{"formula": "amorphous SiO2 of low density", "case": "one HCl molecule", "xc": "transition-state theory on rev-vdW-DF2 on r2SCAN+rVV10 geometries", "remark": "not checked against measurements; the glass is a bond-switching model; may hold only below about 10^5 Pa; uncertain by an order of magnitude or more; a real film may be far more permeable; in some cells the top is approximate, as no saddle converged", "log10 of the permeation coefficient in mol/(m·s·Pa) (low-pressure limit, 25 °C, median of 5 cells)": -16.2}
{"formula": "fluorinated silicate glass (SiOF) containing 7 at.% F (Si36F8O68 cell)", "case": "one Xe atom", "xc": "transition-state theory on PBE0-D3(BJ) on r2SCAN+rVV10 geometries", "remark": "not checked against measurements; the glass is a bond-switching model; uncertain by an order of magnitude or more; a real film may be far more permeable", "log10 of the permeation coefficient in mol/(m·s·Pa) (low-pressure limit, 25 °C, median of 5 cells)": -39.6, "log10 of the permeation coefficient in mol/(m·s·Pa) (low-pressure limit, 200 °C, median of 5 cells)": -30.3, "log10 of the permeation coefficient in mol/(m·s·Pa) (low-pressure limit, 400 °C, median of 5 cells)": -25.5, "log10 of the permeation coefficient in mol/(m·s·Pa) (low-pressure limit, 900 °C, median of 5 cells)": -20.7}
{"formula": "organosilica glass (SiCOH) with Si:CH3 = 3:2 (model composition Si27C18O45H54)", "case": "one Cl2 molecule, in the limiting constriction of one cell, whose centre lies 1.81 Å from the nearest atom of the undistorted network, shortest contact 2.61 Å for Cl···H", "xc": "transition-state theory on r2SCAN+rVV10", "remark": "not checked against measurements; the glass is a bond-switching model; may hold only below about 10^5 Pa; for the intact gas, which may also react with the glass; a lower path may be missing; the top is approximate, as no saddle converged; uncertain by an order of magnitude or more; a real film may be far more permeable", "log10 permeability coefficient (mol m⁻¹ s⁻¹ Pa⁻¹) for that cell at 25 °C, dilute gas": -27.2}
{"formula": "a-SiC:H (42 at.% H, Si40C44H60)", "case": "one HCl molecule, at the bottleneck of one simulation cell, centered 1.55 Å from the nearest atom of the unperturbed glass, shortest guest–host contact H···H 1.39 Å", "xc": "transition-state theory on r2SCAN+rVV10", "remark": "not checked against measurements; the glass is a bond-switching model; for the intact gas, which may also react with the glass; uncertain by an order of magnitude or more; a real film may be far more permeable", "log10 permeability coefficient (mol m⁻¹ s⁻¹ Pa⁻¹) for that cell at 25 °C, dilute gas": -39.5, "log10 permeability coefficient (mol m⁻¹ s⁻¹ Pa⁻¹) for that cell at 200 °C, dilute gas": -30.7, "log10 permeability coefficient (mol m⁻¹ s⁻¹ Pa⁻¹) for that cell at 400 °C, dilute gas": -26.2}
{"formula": "amorphous silicon oxycarbide with 9% C and no H (modelled as Si42C10O64)", "case": "one triplet O2 molecule, at one cell's bottleneck, in a ring of 6 Si, 1 C and 5 O atoms, centred 1.7 Å from the nearest atom of the undisturbed glass, closest contact O to O 2.31 Å", "xc": "transition-state theory on r2SCAN+rVV10", "remark": "not checked against measurements; the glass is a bond-switching model; the search can miss sites where the gas takes an electron or reacts; uncertain by an order of magnitude or more; a real film may be far more permeable", "log10 permeability coefficient (mol m⁻¹ s⁻¹ Pa⁻¹) for that cell at 25 °C, dilute gas": -52.8, "log10 permeability coefficient (mol m⁻¹ s⁻¹ Pa⁻¹) for that cell at 200 °C, dilute gas": -39.2, "log10 permeability coefficient (mol m⁻¹ s⁻¹ Pa⁻¹) for that cell at 400 °C, dilute gas": -32.2, "log10 permeability coefficient (mol m⁻¹ s⁻¹ Pa⁻¹) for that cell at 900 °C, dilute gas": -25.0}
{"formula": "hydrogenated amorphous carbon with 36 atomic percent hydrogen (simulated as C96H54)", "case": "one Kr atom, at the bottleneck of one cell, 17-membered C ring, centered 1.51 Å from the nearest atom of the unperturbed glass, shortest contact Kr–H 2.21 Å", "xc": "transition-state theory on r2SCAN+rVV10", "remark": "not checked against measurements; the glass is a bond-switching model; uncertain by an order of magnitude or more; a real film may be far more permeable", "log10 permeability coefficient (mol m⁻¹ s⁻¹ Pa⁻¹) for that cell at 25 °C, dilute gas": -68.4, "log10 permeability coefficient (mol m⁻¹ s⁻¹ Pa⁻¹) for that cell at 200 °C, dilute gas": -48.5, "log10 permeability coefficient (mol m⁻¹ s⁻¹ Pa⁻¹) for that cell at 400 °C, dilute gas": -38.4}
{"formula": "a-SiN:H with 20 at.% H (Si44N62H26 model)", "case": "one N2 molecule, in the ring of 9 Si and 9 N atoms forming one cell's bottleneck, centred 1.68 Å from the nearest atom of the undisturbed network, closest approach 2.06 Å (N to H)", "xc": "transition-state theory on r2SCAN+rVV10", "remark": "not checked against measurements; the glass is a bond-switching model; for the intact gas, which may also react with the glass; uncertain by an order of magnitude or more; a real film may be far more permeable", "log10 permeability coefficient (mol m⁻¹ s⁻¹ Pa⁻¹) for that cell at 25 °C, dilute gas": -36.2, "log10 permeability coefficient (mol m⁻¹ s⁻¹ Pa⁻¹) for that cell at 200 °C, dilute gas": -28.5, "log10 permeability coefficient (mol m⁻¹ s⁻¹ Pa⁻¹) for that cell at 400 °C, dilute gas": -24.5}
{"formula": "Si30C10O55H30 supercell representing OSG (SiCOH) with 1 terminal methyl per 3 Si", "case": "one HF molecule, in the limiting constriction of one cell, whose centre lies 1.54 Å from the nearest atom of the undistorted network, shortest contact 2.21 Å for H···O", "xc": "transition-state theory on r2SCAN+rVV10", "remark": "not checked against measurements; the glass is a bond-switching model; may hold only below about 10^3 Pa; uncertain by an order of magnitude or more; a real film may be far more permeable", "log10 permeability coefficient (mol m⁻¹ s⁻¹ Pa⁻¹) for that cell at 25 °C, dilute gas": -13.7}
{"formula": "B- and P-doped silica glass with B:P:Si = 3:2:14 (simulated as Si28B6P4O75)", "case": "one Ne atom", "xc": "transition-state theory on rev-vdW-DF2 on r2SCAN+rVV10 geometries", "remark": "not checked against measurements; the glass is a bond-switching model; uncertain by an order of magnitude or more; a real film may be far more permeable; in some cells the top is approximate, as no saddle converged", "log10 of the permeation coefficient in mol/(m·s·Pa) (low-pressure limit, 25 °C, median of 5 cells)": -20.1, "log10 of the permeation coefficient in mol/(m·s·Pa) (low-pressure limit, 200 °C, median of 5 cells)": -17.6, "log10 of the permeation coefficient in mol/(m·s·Pa) (low-pressure limit, 400 °C, median of 5 cells)": -16.3, "log10 of the permeation coefficient in mol/(m·s·Pa) (low-pressure limit, 900 °C, median of 5 cells)": -15.0}
{"formula": "organosilicate glass (SiCOH) with one methyl group to each Si (modelled as Si22C22O33H66)", "case": "one He atom", "xc": "transition-state theory on rev-vdW-DF2 on r2SCAN+rVV10 geometries", "remark": "not checked against measurements; the glass is a bond-switching model; uncertain by an order of magnitude or more; a real film may be far more permeable; in some cells the top is approximate, as no saddle converged", "log10 of the permeation coefficient in mol/(m·s·Pa) (low-pressure limit, 25 °C, median of 5 cells)": -16.6, "log10 of the permeation coefficient in mol/(m·s·Pa) (low-pressure limit, 200 °C, median of 5 cells)": -15.2, "log10 of the permeation coefficient in mol/(m·s·Pa) (low-pressure limit, 400 °C, median of 5 cells)": -14.5}
{"formula": "hydrogenated amorphous SiCN with 39 atomic percent hydrogen (simulated as Si36N22C28H54)", "case": "one HF molecule", "xc": "transition-state theory on PBE0-D3(BJ) on r2SCAN+rVV10 geometries", "remark": "not checked against measurements; the glass is a bond-switching model; may hold only below about 10^-1 Pa; for the intact gas, which may also react with the glass; uncertain by an order of magnitude or more; a real film may be far more permeable; in some cells a lower path may be missing, or the barrier is only a lower bound for its path, or the top is approximate, as no saddle converged, or what the saddle joins is unconfirmed", "log10 of the permeation coefficient in mol/(m·s·Pa) (low-pressure limit, 25 °C, median of 5 cells)": -12.7}